DFT results

[DFT (r2SCAN)] Ta₄WC₂N₃ in P3m1, neutral nitrogen vacancy (V_N) (site 1 of 3), 40-atom supercell, referenced to the pure elements: E_f = 4.42 eV
[DFT (r2SCAN)] K₂ThSnSe₄ in P2/m, neutral thorium vacancy (V_Th), 32-atom supercell, referenced to the pure elements: E_f = 7.02 eV
[DFT (LDA)] Sr2Ta5O9 in P4/mmm, neutral Ta vacancy (6-fold site), 32-atom cell, from the pure elements (remark: doubtful: it includes the strain energy of another functional's geometry): E_f = 5.35 eV
[hybrid DFT (HSE06)] Sr₂PbGe₂ in Cmmm, neutral lead vacancy (V_Pb), 30-atom supercell, referenced to the pure elements (remark: doubtful: it includes the strain energy of another functional's geometry): E_f = 0.99 eV